{"formula": "c-boron nitride", "case": "(Si_B + V_N) complex, charge +1, spin 1/2, about Cs symmetry, nucleus: B with 4 N at 1.55 to 1.56 Å, 2.47 Å from the atom with the most spin, mean of 2 alike", "xc": "DFT-HSE06", "¹¹B quadrupolar coupling constant C_Q [MHz]": -0.15, "net unpaired spin inside the atomic Voronoi polyhedron [electrons]": 0.014, "s contribution to the site's PAW-sphere spin magnetisation [electrons]": 0.002, "spin-up minus spin-down p occupation in the atom's PAW sphere [electrons]": 0.009}